Calculated properties

When the reaction GeH4(g) + Cl* → GeH3* + HCl(g) (exchange with a surface group; the two bonds swap partners) at a surface Si atom that is rebonded to a step on chlorine-covered silicon (001)-2×1 surface containing rebonded SB steps (4.73 nm² cell) is calculated with rev-vdW-DF2//r²SCAN+rVV10 (remark: not checked against measurements), the reactant adsorption energy (negative if bound) is -0.22 eV, the E(separated products) − E(separated reactants) is 0.44 eV, the product-complex energy relative to the separated reactants (products adsorbed, not yet desorbed) is 0.43 eV and the desorption energy of the gas-phase product is 0.01 eV.